Simulation summary

When AlGaTe5 [I-4, #82] is calculated with mTASK, the electron band mass is 0.43 m_0.